Calculated properties

InP:N (F-43m, N_N = 6.1×10²⁰ cm⁻³, 3.12% of P sites), regular array of uncharged dopant atoms, r2SCAN+rVV10-optimized cell of the undoped host, spin-orbit effects omitted; r2SCAN (remark: not checked against measurements); shift on doping of the lowest level into which the conduction band edge splits -0.399 eV; spectral weight of the lowest level into which the conduction band edge splits 72 %; shift on doping of the second-lowest level into which the conduction band edge splits 0.502 eV; spectral weight of the second-lowest level into which the conduction band edge splits 23 %
GaSb:C (F-43m, N_C = 2.7×10²⁰ cm⁻³, 1.56% of Sb sites), regular array of uncharged dopant atoms, r2SCAN+rVV10-optimized cell of the undoped host, spin-orbit effects omitted; TASK on r2SCAN geometries (remark: not checked against measurements); shift on doping of the lowest level into which the conduction band edge splits -0.320 eV; spectral weight of the lowest level into which the conduction band edge splits 52 %; shift on doping of the second-lowest level into which the conduction band edge splits 0.145 eV; spectral weight of the second-lowest level into which the conduction band edge splits 40 %
GaAs (F-43m) with Ca on 6.25% of the Ga sites (1.4×10²¹ cm⁻³), periodic array of neutral dopants, at the undoped r2SCAN lattice, no spin-orbit coupling; TASK on r2SCAN geometries (remark: not checked against measurements); shift on doping of the lowest level into which the conduction band edge splits -3.067 eV; spectral weight of the lowest level into which the conduction band edge splits 7 %; shift on doping of the second-lowest level into which the conduction band edge splits 0.143 eV; spectral weight of the second-lowest level into which the conduction band edge splits 83 %
3C-SiC (F-43m) with O on 6.25% of the Si sites (3.0×10²¹ cm⁻³), periodic array of neutral dopants, at the undoped r2SCAN lattice, site symmetry mm2, no spin-orbit coupling; TASK on r2SCAN geometries (remark: not checked against measurements); shift on doping of the lowest level into which the conduction band edge splits (minority spin) 0.378 eV; spectral weight of the lowest level into which the conduction band edge splits (minority spin) 49 %; shift on doping of the second-lowest level into which the conduction band edge splits (minority spin) 0.455 eV; spectral weight of the second-lowest level into which the conduction band edge splits (minority spin) 31 %
γ-InSe (R3m) with 6.25 at.% of the Se sublattice occupied by N (1.1×10^21 cm^-3), bulk layered crystal, neutral dopants (q = 0) in a periodic array, site coordinated by 3 In in the higher-z half of its layer, cell vectors fixed at the undoped r2SCAN+rVV10 lattice, site symmetry 3m, no spin-orbit interaction; TASK on r2SCAN+rVV10 geometries (remark: not checked against measurements; another form is close in energy, and other methods may prefer it; its carriers are neither clearly free nor bound); shift on doping of the lowest level into which the conduction band edge splits (majority spin) -0.219 eV; spectral weight of the lowest level into which the conduction band edge splits (majority spin) 83 %; shift on doping of the second-lowest level into which the conduction band edge splits (majority spin) 0.504 eV; spectral weight of the second-lowest level into which the conduction band edge splits (majority spin) 11 %
gallium-doped c-ZnS (F-43m) (Ga on 6.25% of Zn sites, 1.6×10²¹ Ga atoms per cm³), periodically repeated neutral dopants, lattice constants fixed at the undoped r2SCAN values, no SOC; HSE06 on r2SCAN geometries (remark: not checked against measurements; the conduction band edge is ill-defined); shift on doping of the lowest level into which the conduction band edge splits (majority spin) -0.867 eV; spectral weight of the lowest level into which the conduction band edge splits (majority spin) 53 %; shift on doping of the second-lowest level into which the conduction band edge splits (majority spin) 0.545 eV; spectral weight of the second-lowest level into which the conduction band edge splits (majority spin) 46 %
W_Mg-doped MgZnO2 (Pmc21) at 6.25% site fraction, 1.3×10²¹ W/cm³, ordered-alloy crystal, periodically repeated neutral dopant, fixed undoped r2SCAN cell, mirror-only (m) site, no spin–orbit coupling; TASK on r2SCAN geometries (remark: not checked against measurements; another form is close in energy, and other methods may prefer it; the conduction band edge is ill-defined); shift on doping of the lowest level into which the conduction band edge splits (minority spin) -0.887 eV; spectral weight of the lowest level into which the conduction band edge splits (minority spin) 48 %; shift on doping of the second-lowest level into which the conduction band edge splits (minority spin) 0.552 eV; spectral weight of the second-lowest level into which the conduction band edge splits (minority spin) 49 %
2H-MoSe2 (P63/mmc) with Cl on 2.08% of the Se sites (6.7×10²⁰ cm⁻³), bulk layered crystal, periodic array of neutral dopants, at the undoped r2SCAN+rVV10 lattice, site symmetry 3m, no spin-orbit coupling; HSE06 on r2SCAN+rVV10 geometries (remark: not checked against measurements; another form is close in energy, and other methods may prefer it; the conduction band edge is ill-defined); shift on doping of the lowest level into which the conduction band edge splits (majority spin) -0.164 eV; spectral weight of the lowest level into which the conduction band edge splits (majority spin) 31 %; shift on doping of the second-lowest level into which the conduction band edge splits (majority spin) -0.003 eV; spectral weight of the second-lowest level into which the conduction band edge splits (majority spin) 67 %
Zr_Mg-doped MgZnO2 (Pmc21) at 12.5% site fraction, 2.6×10²¹ Zr/cm³, ordered-alloy crystal, periodically repeated neutral dopant, fixed undoped r2SCAN cell, mirror-only (m) site, no spin–orbit coupling; TASK on r2SCAN geometries (remark: not checked against measurements; the host is distorted throughout the cell; another form is close in energy, and other methods may prefer it; the conduction band edge is ill-defined); shift on doping of the lowest level into which the conduction band edge splits -1.032 eV; spectral weight of the lowest level into which the conduction band edge splits 61 %; shift on doping of the second-lowest level into which the conduction band edge splits 1.069 eV; spectral weight of the second-lowest level into which the conduction band edge splits 31 %
tin-doped 2H-WS2 (P63/mmc) at a doping level of 7.7×10²⁰ atoms/cm³ (4.17% W-site substitution), layered bulk, neutral dopants in a periodic supercell, undoped r2SCAN+rVV10 lattice parameters, without SOC; r2SCAN on r2SCAN+rVV10 geometries (remark: not checked against measurements; its carriers are neither clearly free nor bound); shift on doping of the lowest level into which the conduction band edge splits -0.215 eV; spectral weight of the lowest level into which the conduction band edge splits 10 %; shift on doping of the second-lowest level into which the conduction band edge splits -0.125 eV; spectral weight of the second-lowest level into which the conduction band edge splits 16 %; shift on doping of the third-lowest level into which the conduction band edge splits 0.004 eV; spectral weight of the third-lowest level into which the conduction band edge splits 34 %
iron-doped 2H-MoS2 (P63/mmc) at a doping level of 7.7×10²⁰ atoms/cm³ (4.17% Mo-site substitution), bulk, neutral dopants in a periodic supercell, pristine r2SCAN+rVV10 lattice constants, C2v site symmetry, SOC neglected; LAK on r2SCAN+rVV10 geometries (remark: not checked against measurements; another form is close in energy, and other methods may prefer it); shift on doping of the lowest level into which the conduction band edge splits (minority spin) -0.167 eV; spectral weight of the lowest level into which the conduction band edge splits (minority spin) 9 %; shift on doping of the second-lowest level into which the conduction band edge splits (minority spin) -0.098 eV; spectral weight of the second-lowest level into which the conduction band edge splits (minority spin) 20 %; shift on doping of the third-lowest level into which the conduction band edge splits (minority spin) 0.022 eV; spectral weight of the third-lowest level into which the conduction band edge splits (minority spin) 56 %
GaAlAs2 (space group P-4m2) with 12.5% of the Ga atoms replaced by Mg (1.4×10²¹ cm⁻³), periodically doped ordered alloy, neutral impurities, r2SCAN cell parameters from before doping, excluding SOC; TASK on r2SCAN geometries (remark: not checked against measurements); shift on doping of the lowest level into which the conduction band edge splits 0.063 eV; spectral weight of the lowest level into which the conduction band edge splits 49 %; shift on doping of the second-lowest level into which the conduction band edge splits 0.476 eV; spectral weight of the second-lowest level into which the conduction band edge splits 35 %
ruthenium-doped 2H-MoS2 (P63/mmc) at a doping level of 7.7×10²⁰ atoms/cm³ (4.17% Mo-site substitution), bulk, neutral dopants in a periodic supercell, pristine r2SCAN+rVV10 lattice constants, C2v site symmetry, SOC neglected; HSE06 on r2SCAN+rVV10 geometries (remark: not checked against measurements; another form is close in energy, and other methods may prefer it); shift on doping of the lowest level into which the conduction band edge splits -0.169 eV; spectral weight of the lowest level into which the conduction band edge splits 15 %; shift on doping of the second-lowest level into which the conduction band edge splits 0.031 eV; spectral weight of the second-lowest level into which the conduction band edge splits 62 %; shift on doping of the third-lowest level into which the conduction band edge splits 0.130 eV; spectral weight of the third-lowest level into which the conduction band edge splits 10 %
2H-phase MoSe2 (P63/mmc) with 6.25% substitution of S for Se (dopant density 2.0×10²¹ cm⁻³), layered bulk, neutral dopants in a periodic supercell, undoped r2SCAN+rVV10 lattice parameters, without SOC; r2SCAN on r2SCAN+rVV10 geometries (remark: not checked against measurements); shift on doping of the lowest level into which the conduction band edge splits 0.008 eV; spectral weight of the lowest level into which the conduction band edge splits 88 %; shift on doping of the second-lowest level into which the conduction band edge splits 0.067 eV; spectral weight of the second-lowest level into which the conduction band edge splits 7 %
Ge (Fd-3m) with Se on 1.56% of the Ge sites (6.8×10²⁰ cm⁻³), periodic array of neutral dopants, at the undoped r2SCAN lattice, no spin-orbit coupling, conduction band edge taken at L; r2SCAN (remark: not checked against measurements; its carriers are neither clearly free nor bound); shift on doping of the lowest level into which the conduction band edge splits -0.659 eV; spectral weight of the lowest level into which the conduction band edge splits 13 %; shift on doping of the second-lowest level into which the conduction band edge splits -0.026 eV; spectral weight of the second-lowest level into which the conduction band edge splits 74 %
cubic SrTiO3 (Pm-3m) with Sn on 3.7% of the Ti sites (6.2×10²⁰ cm⁻³), periodic array of neutral dopants, at the undoped r2SCAN lattice, no spin-orbit coupling; r2SCAN (remark: not checked against measurements; forms that distort the whole host were lower); shift on doping of the lowest level into which the conduction band edge splits 0.027 eV; spectral weight of the lowest level into which the conduction band edge splits 82 %; shift on doping of the second-lowest level into which the conduction band edge splits 0.320 eV; spectral weight of the second-lowest level into which the conduction band edge splits 14 %
manganese-doped 2H-WSe2 (P63/mmc) at a doping level of 6.7×10²⁰ atoms/cm³ (4.17% W-site substitution), bulk, neutral dopants in a periodic supercell, pristine r2SCAN+rVV10 lattice constants, C2v site symmetry, SOC neglected; r2SCAN on r2SCAN+rVV10 geometries (remark: not checked against measurements; another form is close in energy, and other methods may prefer it); shift on doping of the lowest level into which the conduction band edge splits (majority spin) 0.011 eV; spectral weight of the lowest level into which the conduction band edge splits (majority spin) 45 %; shift on doping of the second-lowest level into which the conduction band edge splits (majority spin) 0.075 eV; spectral weight of the second-lowest level into which the conduction band edge splits (majority spin) 12 %; shift on doping of the third-lowest level into which the conduction band edge splits (majority spin) 0.132 eV; spectral weight of the third-lowest level into which the conduction band edge splits (majority spin) 10 %
SiGe:N (F-43m, N_N = 2.2×10²⁰ cm⁻³, 0.926% of Ge sites), periodically doped ordered alloy, neutral dopants in the 3m-symmetric configuration, cell held at the pristine r2SCAN size and shape, no spin-orbit interaction; LAK on r2SCAN geometries (remark: not checked against measurements); shift on doping of the lowest level into which the conduction band edge splits (minority spin) -0.100 eV; spectral weight of the lowest level into which the conduction band edge splits (minority spin) 27 %; shift on doping of the second-lowest level into which the conduction band edge splits (minority spin) 0.004 eV; spectral weight of the second-lowest level into which the conduction band edge splits (minority spin) 47 %; shift on doping of the third-lowest level into which the conduction band edge splits (minority spin) 0.113 eV; spectral weight of the third-lowest level into which the conduction band edge splits (minority spin) 23 %
F-43m phase of SiGe with Se-for-Si substitution at 6.25% of the Si positions (doping level 1.5×10²¹ cm⁻³), periodically doped ordered alloy, neutral dopants in the -43m-symmetric configuration, cell held at the pristine r2SCAN size and shape, no spin-orbit interaction; HSE06 on r2SCAN geometries (remark: not checked against measurements; its carriers are neither clearly free nor bound; the conduction band edge is ill-defined); shift on doping of the lowest level into which the conduction band edge splits -0.459 eV; spectral weight of the lowest level into which the conduction band edge splits 50 %; shift on doping of the second-lowest level into which the conduction band edge splits 0.152 eV; spectral weight of the second-lowest level into which the conduction band edge splits 45 %
AlAs (F-43m) with C on 6.25% of the As sites (1.4×10²¹ cm⁻³), periodic array of neutral dopants, at the undoped r2SCAN lattice, no spin-orbit coupling; r2SCAN (remark: not checked against measurements); shift on doping of the lowest level into which the conduction band edge splits -0.015 eV; spectral weight of the lowest level into which the conduction band edge splits 66 %; shift on doping of the second-lowest level into which the conduction band edge splits 0.122 eV; spectral weight of the second-lowest level into which the conduction band edge splits 25 %; shift on doping of the third-lowest level into which the conduction band edge splits 0.691 eV; spectral weight of the third-lowest level into which the conduction band edge splits 8 %
chlorine-doped 2H-WS2 (P63/mmc) at a doping level of 3.7×10²⁰ atoms/cm³ (1% S-site substitution), 3D bulk layered phase, charge-neutral ordered dopants, undoped r2SCAN+rVV10 cell, dopant site with only a mirror plane (m), no spin-orbit; TASK on r2SCAN+rVV10 geometries (remark: not checked against measurements; another form is close in energy, and other methods may prefer it); shift on doping of the lowest level into which the conduction band edge splits (majority spin) -0.040 eV; spectral weight of the lowest level into which the conduction band edge splits (majority spin) 75 %; shift on doping of the second-lowest level into which the conduction band edge splits (majority spin) 0.026 eV; spectral weight of the second-lowest level into which the conduction band edge splits (majority spin) 10 %
P63mc 4H-SiC with 1.56% substitution of Si by V (7.6×10²⁰ cm⁻³), r2SCAN cell dimensions of the dopant-free crystal, periodic neutral dopants, k site 4-fold coordinated by C, local point group m, spin-orbit effects excluded; r2SCAN (remark: not checked against measurements; another form is close in energy, and other methods may prefer it); shift on doping of the lowest level into which the conduction band edge splits (majority spin) -0.195 eV; spectral weight of the lowest level into which the conduction band edge splits (majority spin) 12 %; shift on doping of the second-lowest level into which the conduction band edge splits (majority spin) -0.153 eV; spectral weight of the second-lowest level into which the conduction band edge splits (majority spin) 16 %; shift on doping of the third-lowest level into which the conduction band edge splits (majority spin) -0.040 eV; spectral weight of the third-lowest level into which the conduction band edge splits (majority spin) 28 %
1.3×10²¹ cm⁻³ V-doped SiC (polytype 4H, P63mc, C-site dopant fraction 2.78%), neutral periodic dopants at a hexagonal site (4 Si neighbours), undoped r2SCAN lattice, m site symmetry, no spin-orbit; TASK on r2SCAN geometries (remark: not checked against measurements; another form is close in energy, and other methods may prefer it); shift on doping of the lowest level into which the conduction band edge splits (majority spin) -0.166 eV; spectral weight of the lowest level into which the conduction band edge splits (majority spin) 66 %; shift on doping of the second-lowest level into which the conduction band edge splits (majority spin) 0.291 eV; spectral weight of the second-lowest level into which the conduction band edge splits (majority spin) 15 %